Simulation summary

amorphous oxide of In and Zn in the atomic ratio 5:1, defect-free by LAK on r²SCAN geometries (remark: such values missed their lab check; a learned potential made the glass) → highest average absolute ⁶⁷Zn quadrupole coupling constant C_Q of 7 quenched models 23.7 MHz, 1σ of the mean absolute ⁶⁷Zn C_Q over 7 quenched samples 1.8 MHz